{"compound": "SrAs", "space_group": "Immm", "system": "(100) surface, 6.9 Å film", "method": "HISS", "computed smallest direct gap [eV]": 0.708}
{"compound": "ordered MgS₀.₅Se₀.₅", "space_group": "Pmmn, no. 59", "system": "(0 1 0) slab, t_film = 10.6 Å", "method": "optB86b-vdW", "computed smallest direct gap [eV]": 2.474}